## amorphous In-Zn mixed oxide with a molar In-to-Zn ratio of 5:1, H atom (of a hydroxyl; nearest O at 0.981 and 1.88 Å; its O has In at 2.16 Å (which has 6 O), In at 2.25 Å (5 O)) at interstitial H (charge +1; as a hydroxyl; nearest metals In at 2.6 Å, In at 2.6 Å, In at 2.6 Å, In at 2.8 Å and In at 3.4 Å)
HSE06 on r2SCAN geometries results
remark: such values missed their lab check, which had only other elements; a learned potential made the glass
quadrupolar coupling C_Q(²H): 0.249 MHz
asymmetry parameter of the nuclear quadrupole interaction: 0.07